Calculated properties

According to WC, cubic PdCo3 in Pm-3m has a magnetic moment per atom of 1.38 μB/atom.
At the DFT-PBEsol level, cubic SmVO3 in Pm-3m shows a magnetic moment per atom of 1.13 μB/atom.